## SrTiO3 (space group R-3, no. 148)
r2SCANh results
net magnetic moment: 0.00 μB per atom

## Cs2LiSiS4 (space group C2/m, no. 12)
r2SCAN meta-GGA results
net magnetic moment: 0.00 μB per atom

## HgZn2Cl6 (space group C2/m)
HSE06 hybrid DFT results
calculated band gap: 3.18 eV

## KCdP7 (space group R3, no. 146)
r2SCAN meta-GGA results
formation energy: -0.21 eV per atom